Calculated properties

r²SCANh run on Sr16Y7Bi8SiO48 (P1) finished: V/N = 14.7 A^3/atom
r2SCAN meta-GGA run on Y11RhF36 (P1) finished: V/N = 11.5 A^3/atom